Calculated properties

HSE06 run on zinc blende GaP in #216, Cd_Ga-O_P, charge -1, spin 1/2, about C3v symmetry, nucleus: Ga with 4 P at 2.36 to 2.37 Å, 3.99 Å from the atom with the most spin, mean of 3 alike (remark: this charge is never the stable one; probably depends on the cell's size; rough, as it's sensitive to the k-mesh; the isotropic part lacks core polarization) finished: Fermi contact term for ⁶⁹Ga = 33.5 MHz, b(⁶⁹Ga) (axial hf term, A∥ = a + 2b) = 1.47 MHz
r2SCAN on HSE06 geometries run on β-Ga2O3, Ti_Ga-Vac_Ga, charge +1, spin 1/2, on the Ga site with 4 O at a mean 1.84 Å and the Ga site with 4 O at a mean 1.84 Å, about C2 symmetry, nucleus: Ga with 4 O at 1.82 to 1.87 Å, 3.53 Å from the atom with the most spin, mean of 2 alike (remark: the ground state is unsure; may be spin-contaminated; the isotropic part lacks core polarization; in a test radical the isotropic part was over 25% off the all-electron value) finished: Fermi contact term for ⁶⁹Ga = 53.4 MHz, b(⁶⁹Ga) (axial hf term, A∥ = a + 2b) = -1.41 MHz
PBEsol on HSE06 geometries run on wurtzite GaN, Mn_Ga-S_N, charge +1, spin 2, about Cs symmetry, nucleus: Ga with 4 N at 1.93 to 1.96 Å, 2.95 Å from the atom with the most spin (remark: the isotropic part lacks core polarization) finished: Fermi contact term for ⁶⁹Ga = 17.2 MHz, b(⁶⁹Ga) (axial hf term, A∥ = a + 2b) = 1.12 MHz
HSE06 run on alpha-Al2O3, Ga_Al-Y_Al, charge +1, spin 1/2, about C1 symmetry, nucleus: Ga with 5 O at 1.84 to 2.10 Å, part of the defect, 2.44 Å from the atom with the most spin (remark: the isotropic part lacks core polarization) finished: Fermi contact term for ⁶⁹Ga = -45.8 MHz, b(⁶⁹Ga) (axial hf term, A∥ = a + 2b) = 1.05 MHz
PBEsol on HSE06 geometries run on m-O2Zr, Ga_Zr-Hf_Zr, charge 0, spin 1/2, about C1 symmetry, nucleus: Ga with 6 O at 1.91 to 2.17 Å, part of the defect, 2.17 Å from the atom with the most spin (remark: a lower, rearranged state exists; the isotropic part lacks core polarization) finished: Fermi contact term for ⁶⁹Ga = -48.5 MHz, b(⁶⁹Ga) (axial hf term, A∥ = a + 2b) = -0.79 MHz
DD-PBE0 on HSE06 geometries run on cubic AsGa, Mn_Ga center, charge -1, spin 5/2, about Td symmetry, nucleus: Ga with 4 As at 2.45 to 2.46 Å, 6.93 Å from the atom with the most spin, mean of 12 alike (remark: the isotropic part lacks core polarization) finished: Fermi contact term for ⁶⁹Ga = 0.70 MHz, b(⁶⁹Ga) (axial hf term, A∥ = a + 2b) = 0.05 MHz
r2SCAN on HSE06 geometries run on InGaZnO4 in P2/m, Tc on Ga's site, Ga and Zn ordered in rows, charge +1, spin 3/2, about Cs symmetry, nucleus: Ga with 5 O at 1.86 to 2.21 Å, 3.41 Å from the atom with the most spin, mean of 2 alike (remark: the isotropic part lacks core polarization; in a test radical the isotropic part was over 25% off the all-electron value) finished: Fermi contact term for ⁶⁹Ga = 54.2 MHz, b(⁶⁹Ga) (axial hf term, A∥ = a + 2b) = 1.87 MHz
HSE06 run on wurtzite AlN, Ga_Al-Vac_Al, charge -1, spin 1, about C1 symmetry, nucleus: Ga with 4 N at 1.91 to 1.95 Å, part of the defect, 3.78 Å from the atom with the most spin (remark: the isotropic part lacks core polarization) finished: Fermi contact term for ⁶⁹Ga = -45.3 MHz, b(⁶⁹Ga) (axial hf term, A∥ = a + 2b) = 1.69 MHz